Simulation summary

HSE06 predicts that interstitial H near the interface of Al2O3 on cation-terminated In0.5Ga0.5As(001) (0.4 Å into the amorphous Al2O3 from interface 1, the upper cation-terminated (001) face of In0.5Ga0.5As against Al2O3, bonded to 1 O at charge +1, bonded to 1 In at charge -1) (remark: one site in one model; one charge is only metastable; includes a wider rearrangement of the stack; the H stays a proton, with its electrons on the stack's own atoms; not converged with the cell's size; a charge may be bound only by the small cell; this method missed its lab check) has a transition level above valence band of In0.5Ga0.5As (0/-1) of 0.81 eV, a transition level below conduction band of In0.5Ga0.5As (0/-1) of -0.29 eV, a transition level above valence band of amorphous Al2O3 (0/-1) of 3.15 eV and a transition level below conduction band of amorphous Al2O3 (0/-1) of 2.29 eV. r²SCAN+rVV10 predicts that an adsorbed Pb monomer on ML 1T-HfS2 (remark: may depend on the cell and k-mesh) has a distance to the nearest S atom (at the easiest hop's saddle) of 2.68 Å, a height above the clean surface's outermost atom (at the easiest hop's saddle) of 1.87 Å, a Bader charge (at the easiest hop's saddle) of 0.96 e and a magnitude of its Hirshfeld spin moment (at the easiest hop's saddle) of 0.35 μB. LC-ωPBE-D3(BJ)/SMD//B3LYP-D4 gives the Si(SiH3)2(OH)-H + ClO⁻ reaction (aqueous Si-H oxidation, cluster model of Si) (3 additional explicit water molecules, 1 M etchant, stepwise oxidation) (remark: this method missed its lab check; only the oxidant's O transfer was searched, and its Cl transfer may be much faster) a Gibbs energy barrier at 25 °C (largest rise from the reactants or any minimum reached first) of 95.5 kJ/mol and a log10 of the Eyring rate per bond in s⁻¹ (25 °C, 1 mol/L of etchant) of -3.9. r2SCAN gives a near-interface Ge vacancy in SiO2/Si0.75Ge0.25(110) (Si0.75Ge0.25 pseudomorphic to Si) (2.9 Å deep in Si0.75Ge0.25 from interface 1, site coordinated by 1 Ge and 3 Si) (remark: one site in one model; a nearby site is lower; a lower state of another sort isn't counted; not converged with the cell's size; the same calculation in HSE06 missed its lab check) an effective correlation energy U (charge 0) of 0.56 eV.